DFT results

With PBE0-D3(BJ)//ωB97X-D3(BJ), we obtain for the gas-phase protolysis TiCpCl3 + HI → TiCpCl2I + HCl (remark: the same calculation in ωB97M-V missed its lab check on activation energies) an enthalpy of activation at 298 K (singlet pathway, from separated reactants) of 50.9 kJ mol⁻¹.

With RPBE on r²SCAN geometries, we obtain for Re on Si's site in CoSi2 (Fm-3m) (rich limits set by the pure elements or spontaneous vacancies, ignoring other compounds) (remark: not checked against measurements) a defect formation energy of dissolved Re, Co-rich chemical potentials, bulk Re reference of 0.12 eV and a defect formation energy of dissolved Re, Si-rich chemical potentials, bulk Re reference of 0.74 eV.

With ωB97M-V/SMD//B3LYP-D4 with no outer waters, we obtain for [Hf(C2H4NO2)2(OH)3]⁻(aq) (pentagonal bipyramidal, singlet, ligand bound by 2 amine N and 2 carboxyl O; ligand, in any protonation state: glycinate) an IAO partial charge of Hf of 1.62 e, a mean intrinsic atomic orbital charge per glycinate ligand of -0.51 e, a mean IAO fragment charge per hydroxido ligand of -0.54 e and a highest IAO charge on any H atom of 0.384 e.

With HSE, we obtain for an As vacancy near the interface of HfO2 on Ga-terminated GaAs(001) (1.8 Å into the GaAs from interface 1, the upper cation-terminated (001) face of GaAs against HfO2, at a site bonded to 4 Ga) (remark: one site in one model; a metastable level; the defect moves or rebonds away from this site; includes a wider rearrangement of the stack; not converged with the cell's size; this method missed its lab check; includes rebonding) a vertical CTL from q = -2 to q = -3 with respect to the GaAs VBM of 1.87 eV, a reorganization energy in the final charge state, q = -2 → -3 of 1.34 eV, a vertical CTL from q = -3 to q = -2 with respect to the GaAs VBM of 0.04 eV, a reorganization energy in the final charge state, q = -3 → -2 of 0.48 eV and a ΔQ between the relaxed geometries of charge states -2 and -3 of 37.0 amu^½ Å.

With r²SCAN on HSE06 geometries, we obtain for a vanadium substitutional on silicon in sinoite (Si2N2O) (charge 0, spin 1/2, about C1 symmetry, nucleus: Si with 1 O at 1.62 Å and 3 N at 1.71 to 1.73 Å, 2.97 Å from the atom with the most spin) a spin-up minus spin-down electron count in the atom's Voronoi cell of 0.004 electrons.

With r²SCAN ΔSCF on r²SCAN+rVV10 geometries, we obtain for an O atom (in C4H10AlO; bonded to C and Al; accepting an H bond from O) of the adsorbed product of the step O-H* + AlMe2(OiPr) → O-AlMe(OiPr)* + CH4 on hydroxylated anatase TiO2(001) slab with 4.7 terminally bound OH per nm² of surface (coverage 0.78 × 10¹⁴ cm⁻²) (remark: its lab check passed, but had no case like this; the real surface's full reconstruction is left out; the product may have lower forms) an O 1s binding energy (referenced to the vacuum level of the adsorbate-free surface, calibrated to one measured line) of 536.91 eV, an O 1s core-level shift with respect to the substrate line of 1.26 eV, an initial-state term of ΔE_B(O 1s) relative to the substrate line of -0.39 eV and a relaxation contribution to the O 1s chemical shift with respect to the substrate peak of 1.65 eV.

Calculations on W on Ga's site in InGaZnO4 (P2/m) (Ga and Zn ordered in rows, charge +1, spin 1, about Cs symmetry, nucleus: W with 5 O at 1.88 to 2.14 Å, part of the defect and with the most spin) with HSE (remark: transition-metal guests' couplings missed their lab check; much of the isotropic part may be the PAW potential's error; the PAW potential made test molecules' isotropic parts too large; the orbital term is left out, and may be large; the isotropic part lacks core polarization; in a test radical the isotropic part was over 25% off the all-electron value) yield an A_iso(¹⁸³W) of -158 MHz.

Calculations on a single Fe adatom on clean NiSi(010) (Pnma setting with b as the shortest axis) with transition-state theory on RPBE with r²SCAN+rVV10's prefactor (remark: the same calculation in r2SCAN+rVV10 missed its lab check on barriers; probably depends on the cell's size; functionals disagree on its spin; the thin slab distorts; the surface is metastable, as it has a lower form) yield an adatom hop rate per path along the second-easiest diffusion direction at 25 °C of 2.2e-17 s⁻¹, an adatom hop rate per path along the second-easiest diffusion direction at 100 °C of 1.9e-11 s⁻¹, an adatom hop rate per path along the second-easiest diffusion direction at 250 °C of 0.00011 s⁻¹ and an adatom hop rate per path along the second-easiest diffusion direction at 400 °C of 0.60 s⁻¹.

With r²SCAN, we obtain for a Zn atom (bonded to 5 O; 3.42 Å from the defect) at interstitial H (charge +1; as a hydroxyl; nearest metals Zn at 2.5 Å, Zn at 2.5 Å, Zn at 2.6 Å, Zn at 2.8 Å and Zn at 2.9 Å) in amorphous Ga-Zn oxide (Ga:Zn = 1:5) (remark: such values missed their lab check; a learned potential made the glass; includes a lasting rearrangement of the glass; the sign means little, as η is near 1) a zinc-67 quadrupolar coupling C_Q of -24.0 MHz and a η_Q of 0.95.

With HISS, we obtain for interstitial H in amorphous In2O3 (in cells of 150 atoms) (independent structural model 1 with 150 atoms) (remark: a learned potential made the glass; not checked against measurements) a (+1/-1) transition level below the conduction band minimum (most stable site for each charge state, hydride only for charge -1) of -1.11 eV and an E_c − E(+1/-1), lowest-energy site for each charge state of -0.52 eV.

With PBEsol ΔSCF on r²SCAN+rVV10 geometries, we obtain for a Ru atom (bonded to 9 C, and to Ge of the surface) of intact adsorbed RuCp2 on clean Ge(100)-p(2×2) with buckled dimers (coverage 0.78 × 10¹⁴ cm⁻²) (remark: not checked against measurements; partly dissociated, with a bond stretched by over 18%; less sure for a transition metal in a compound) a core-level Ru 3d5/2 binding-energy shift (relative to Ru bonded to 10 C in gaseous RuCp2) of -0.45 eV.

With HSE06 on r²SCAN+rVV10 geometries, we obtain for wz-AlN:Li,V with 12.5% Li and 12.5% V as percentages of all cation sites (σ = 0, single SQS configuration, Al36Li6V6N48) (remark: this method missed its lab check; a structure wasn't relaxed in its final electronic state; a structure has almost no gap, so the k-mesh may be too coarse) a calculated band gap E_g (counting any defect levels) of 0.75 eV.

With GGA-PBEsol, we obtain for a single indium atom on the (10-10) face of ruthenium a closest Ru separation at the diffusion saddle point (lowest-barrier hop) of 2.61 Å, a h_TS of the easiest hop (zero at the clean surface's outermost atom) of 1.81 Å, a net Bader charge at the saddle point of the lowest-energy hopping path of 0.32 e and an adatom spin moment magnitude (Hirshfeld) at the lowest-barrier hopping saddle point of 0.00 μB.

Calculations on C on B's site next to a vacancy of B in h-BN (P63/mmc) (at the measured lattice, charge -1, spin 1/2, about Cs symmetry, nucleus: B with 3 N at 1.40 to 1.49 Å, 3.75 Å from the atom with the most spin) with PBEsol on HSE06 geometries yield an isotropic ¹¹B hyperfine coupling constant of 11.6 MHz, a ¹¹B anisotropic hyperfine constant b (A∥ = a + 2b) of 4.78 MHz, a ¹¹B nuclear quadrupole coupling eQV_zz/h of 3.18 MHz and a spin-up minus spin-down electron count in the atom's Voronoi cell of 0.015 electrons.

With rev-vdW-DF2, we obtain for H2 on aluminum-terminated γ-TiAl(110) with a pre-existing chlorine coverage of 11.0 atoms per nm² (slab area 1.37 × 10⁻¹⁴ cm² per cell) (remark: the surface itself rearranges; the layer rearranges into a lower form than its reference; may include a further rebuilding of the surface; the layer is metastable) a q_Bader(ads) of 0.00 e, an adsorption-induced work function change of 0.00 eV and a highest adsorbate normal-mode frequency (harmonic approximation) of 4285 cm^-1.

Calculations on the reaction Y* + 3 F* + 2 CO(g) → Y vacancy + YF3(CO)2(g) at a top Y atom (originally bonded to 8 F) on YF3(010) (1.66 nm² cell) with ωB97M-V//r²SCAN+rVV10 (remark: not checked against measurements) yield a total reaction energy per atom removed of 5.73 eV.

Calculations on O at an interstitial site in amorphous In-Ga oxide (In:Ga = 1:2 at. ratio) (net defect charge -1, oxygen forming bonds of 1.95 and 2.10 Å to gallium and 2.28 Å to indium) with r²SCAN (remark: a learned potential made the glass) yield a net atomic charge of that O from Bader analysis of -0.87 e.

With HISS, we obtain for gallium on the phosphorus site in zinc-blende GaP (#216) (N↑ − N↓ equivalent to 1 μB at q = -1 and 0 μB at q = -2) (remark: such values missed their lab check) a vertical emission energy for radiative electron capture at charge state -1 of 0.78 eV, a vertical photoionisation energy for electron release from charge state -2 of 1.43 eV, a vertical emission energy for radiative hole capture at charge state -2 of 1.11 eV and a vertical optical ionization energy, hole to the valence band, initial charge state -1 of 1.76 eV.

Calculations on the aqueous hydrolysis of the Si-N bond of Si(OSiH3)(NH2)2-NHSiH3 (SiON cluster model) assisted by H3PO4 (plus 3 explicit H2O, etchant conc. 1 M, proceeding associatively) with r²SCAN-D4/SMD//B3LYP-D4 (remark: this method missed its lab check; no saddle was found, so a constrained structure stands in for it) yield a G_rel of the 1st TS (forming Si–O bond, 25 °C, zero at separated reactants) of 7.2 kJ mol⁻¹.

Calculations on a C atom (in C2H5; bonded to 3 H and C) of the adsorbed product of the step ZnEt2 → ZnEt* + Et* on clean AlN(10-10) surface (coverage 1.08 × 10¹⁴ cm⁻²) with r²SCAN ΔSCF on r²SCAN+rVV10 geometries (remark: its lab check passed, but had no case like this; the product may have lower forms) yield a C 1s binding energy (referenced to the vacuum level of the adsorbate-free surface, calibrated to one measured line) of 289.53 eV.

With HISS, we obtain for O vacancy with added S near the amorphous Al2O3/amorphous SiO2 interface (depth in a-Al2O3 = 0.6 Å, relative to interface 1) (remark: one site in one model; not checked against measurements) a binding energy of S relative to a free S atom (positive if bound), charge state +1 before and after binding of 3.29 eV, a binding energy of S relative to a free S atom (positive if bound), charge state 0 before and after binding of 4.22 eV and a binding energy of S relative to a free S atom (positive if bound), Fermi level at the CBM of amorphous Al2O3 of 4.22 eV.

Calculations on an O atom (neighbours Zn at 1.96 Å (which has 4 O), In at 2.15 Å (5 O), In at 2.27 Å (6 O), In at 2.33 Å (6 O); 2.14 Å from the defect) at an O vacancy (charge +2; the missing O was bonded to 2 In and 2 Zn; nearest metals Zn at 2.2 Å, In at 2.3 Å, In at 2.5 Å, Zn at 2.5 Å and In at 3.4 Å) in non-crystalline In–Ga–Zn oxide with [In]:[Ga]:[Zn] = 10:1:1 with LAK on r²SCAN geometries (remark: such values missed their lab check; a learned potential made the glass; the sign means little, as η is near 1) yield an oxygen-17 quadrupolar coupling C_Q of -2.17 MHz and a η_Q of 0.99.

With r²SCAN, we obtain for S on O's site in HfZrO4 (Pc) (on the O site with 2 Hf + 1 Zr neighbours at a mean 2.11 Å, net spin 0 μB at charge +4 and 1 μB at charge +3, in a metastable form at charge +4) (remark: it has rearranged away from the named sites; one charge is never the lowest (negative U); the host also self-traps holes; from an extrapolated curve; such barriers missed their lab check, and real ones can be far lower) a Marcus activation energy for hole capture by the defect in charge state +3 of 0.10 eV.

With PBEsol ΔSCF on r²SCAN+rVV10 geometries, we obtain for a Hf atom (in C4H12HfN2; bonded to 2 N, and to 4 O of the surface) of the adsorbed product of the step O-H* + O-Hf(NMe2)3* → (O)2Hf(NMe2)2* + HNMe2 (earlier: Hf(NMe2)4 binds at O-H and loses NMe2 as HNMe2) on amorphous HfO2 bearing 6.7 OH groups per square nanometer (coverage 0.84 × 10¹⁴ cm⁻²) (remark: its lab check passed, but had no case like this; one small patch, and a learned potential made the glass; its calibration, in a metal, may not carry over; the product may have lower forms; less sure for a transition metal in a compound) a Hf 4f7/2 binding energy (referenced to the vacuum level of the adsorbate-free surface, calibrated to one measured line) of 19.92 eV.

Calculations on a tantalum substitutional on indium in wurtzite InN (defect charge +2, concentration 1e20 cm⁻³, carrier-phonon scattering not included) with PBEsol (partly with r²SCAN force constants) + T-matrix and Boltzmann transport (remark: the same calculation in r2SCAN missed its lab check on dopants that give free carriers; the defect's scattering is probably a little low; from a small supercell, whose images affect the defect strongly; the host's gap nearly or wholly closes in this functional) yield a mean phonon scattering rate at 0.5 THz due solely to defect-induced IFC changes of 0.0091 ns⁻¹, a mean phonon scattering rate at 1 THz due solely to defect-induced IFC changes of 0.17 ns⁻¹, a mean phonon scattering rate at 1.5 THz due solely to defect-induced IFC changes of 1.1 ns⁻¹, a mean phonon scattering rate at 2 THz due solely to defect-induced IFC changes of 4.4 ns⁻¹, a mean phonon scattering rate at 3 THz due solely to defect-induced IFC changes of 28 ns⁻¹ and a mean phonon scattering rate at 4 THz due solely to defect-induced IFC changes of 49 ns⁻¹.

With PBE0-D4//rev-vdW-DF2, we obtain for Pb(C4H10NS)2(s) (C4H10NS = CN(C)CC[S-], SMILES) (molecular crystal, space group P212121, 4 formula units per primitive cell, an ordered model of a disordered crystal) (remark: the same calculation in rev-vdW-DF2 missed its lab check on differences between like compounds; melting and decomposition are ignored; this method overstates metal-organics' vapor pressures, on average over tenfold) a log10 of the vapor pressure in Pa at 25 °C of -4.2, a log10 of the vapor pressure in Pa at 125 °C of 1.0, a log10 of the vapor pressure in Pa at 175 °C of 2.7, a log10 of the vapor pressure in Pa at 225 °C of 4.0 and a T_subl at p_sat = 1 Torr of 431 K.

Calculations on one Pb atom on free-standing 1L 1H-MoS2 with a 21.8°-misoriented 5-7 tilt boundary with Mo-Mo bonds with rev-vdW-DF2 on r²SCAN+rVV10 geometries (remark: the same calculation in r2SCAN+rVV10 missed its lab check) yield an E_sheet + E_free atom − E_sheet+atom at the most stable site of 3.35 eV, an energy at the top of the pass-through barrier, relative to the atom far from the sheet of 1.09 eV, a ΔE_min (ref. adatom on pristine sheet) of -2.19 eV and an energy at the top of the pass-through path measured from the adatom state on the pristine monolayer of 2.26 eV.

Calculations on a free-standing (0001) film of 6 cation layers cut from wurtzite (P63mc) ZnO (2×2 cell, with 3 × (Cl⁻ added on the positive face and H⁺ added on the negative face) per 36 Å² cell) with r²SCAN+rVV10 (remark: not checked against measurements) yield a mean M–(μ_2-Cl) bond distance on the face with positive bound charge of 2.39 Å, an avg. Bader charge of Cl (CN = 2, +P surface) of -0.52 e, a mean M–(μ_4-O) bond distance on the face with positive bound charge of 2.00 Å and an avg. Bader charge of O (CN = 4, +P surface) of -1.24 e.

With optB88-vdW on rev-vdW-DF2 geometries, we obtain for an ordered monolayer of the carboxylic acid C9H18O2 (R-COOH → RCOO* + ½ H2, R = octyl) on Ir(111) (clean surface) (grafting density 4.49 molecules/nm², 2 per simulation cell) (remark: not checked against measurements; noisy by about 0.05 eV) a substrate workfunction (WF) before SAM deposition of 5.77 eV.

Calculations on a C atom (bonded to 3 H and C; 3.5 Å above the adsorbate-free surface's top heavy atom; one of 2 alike) of intact adsorbed dicobalt hexacarbonyl tert-butylacetylene on bare Cu(111) (coverage 0.67 per nm²) with PBEsol ΔSCF on r²SCAN+rVV10 geometries (remark: its lab check passed, but had no case like this; partly dissociated, with a bond stretched by over 18%) yield a C 1s core-level binding energy relative to E_F (calibrated against one experimental peak) of 283.95 eV.

Calculations on the reaction Ag* + Cl* + CO(g) → Ag vacancy + AgCl(CO)(g) at a top Ag atom (originally bonded to 4 Cl) on AgCl(100) (periodic surface cell, 1.81 nm² in area) with ωB97M-V//r²SCAN+rVV10 (remark: not checked against measurements; the whole slab distorted, so it may not be the real surface) yield a total reaction energy per atom removed of 2.16 eV.

With DD-PBE0 on HSE06 geometries, we obtain for a chromium substitutional on titanium in tetragonal SrTiO3 (charge -1, spin 3/2, about C1 symmetry, nucleus: Ti with 6 O at 1.86 to 2.05 Å, 3.84 Å from the atom with the most spin, mean of 3 alike) (remark: hardly checked against measurements for such a metal; some of the distortion may be the host's own; its structure isn't quite that of the measured centre) an isotropic part of the ⁴⁷Ti hyperfine tensor of 0.98 MHz and an A_dip(⁴⁷Ti) (A∥ = A_iso + 2A_dip) of -0.03 MHz.